Computed values

crystal & space group & functional & remark & formation energy [eV per atom] & lab value \\
\hline
Ge2S3Se & Imm2 & MACE-MPA-0 (machine-learned potential) & - & -0.2 & - \\
BrNTi2 & P-6m2 & r2SCAN & doubtful: it includes the strain energy of another functional's geometry & -1.0 & - \\
ordered W0.75Mo0.25O3 & P4mm & WC & doubtful: it includes the strain energy of another functional's geometry & -2.1 & - \\
ordered Sn0.25Ge0.75Se & Pm & LDA & doubtful: it includes the strain energy of another functional's geometry & -0.2 & - \\
MnP-type nickel monogermanide & - & LDA & doubtful: it includes the strain energy of another functional's geometry & -0.4 & - \\
Al2HfO6Pb & I-42m & LAK & doubtful: it includes the strain energy of another functional's geometry & -2.9 & - \\
Co6TaW & P-6m2 & LDA & - & -0.3 & - \\
FeB (iron monoboride) & Pnma & PBEsol & - & -0.5 & formation enthalpy -71.1 kJ/mol (298 K) \\
GeO6SrTi2 & P4mm & r2SCAN & doubtful: it includes the strain energy of another functional's geometry & -2.9 & - \\
Ag2AuCuSn2 & P-3m1 & r2SCAN & doubtful: it includes the strain energy of another functional's geometry & 0.2 & - \\
O8SiTi3 & R-3 & PBE & - & -2.7 & - \\
AlCuRh & Pmmm & r2SCAN & doubtful: it includes the strain energy of another functional's geometry & -0.3 & - \\
As3ClMgZr2 & P4/mmm & MACE-MPA-0 (machine-learned potential) & - & -0.9 & - \\
AgMo & Cmmm & revTPSS & doubtful: it includes the strain energy of another functional's geometry & 0.5 & - \\
BiCa6Cl6P & P4/mmm & r2SCAN & doubtful: it includes the strain energy of another functional's geometry & -2.2 & - \\
Ag6CrO5 & Cmcm & PBE+U & - & -0.6 & - \\
Au3Si & Fm-3m & TPSS & - & 0.2 & - \\
wurtzite magnesium selenide & P63mc & PBEsol & - & -1.2 & MgSe (rocksalt, Fm-3m): formation enthalpy -272.3 kJ/mol (298 K) \\
Ga3N2P & P3m1 & RPBE & - & -0.2 & - \\
alpha-MgPd3 & I4/mmm & PBE & - & -0.5 & - \\
AlInN3Sc & P3m1 & PBE & - & -0.8 & - \\
PdSnTh & F-43m & SevenNet-l3i5 (machine-learned potential) & - & -0.9 & - \\
AlWCAs & P3m1 & r2SCAN & doubtful: it includes the strain energy of another functional's geometry & 0.3 & - \\
AlBN2 & P3m1 & PET-OMAD-S (machine-learned potential) & - & -1.1 & - \\